We ran r2SCAN on Ta3WCN3 (space group Pmm2) and found that its relative mass increase Δm/m_0 for the first Al uptake step is 3.5 %.
When HfNbS (space group Pnma, no. 62) is calculated with r2SCAN, the relative mass increase Δm/m_0 for the first Al uptake step is 4.4 %.
When Ti14Sn2O3 (space group C2/m, no. 12) is calculated with r2SCAN, the relative mass increase Δm/m_0 for the first Al uptake step is 3.8 %.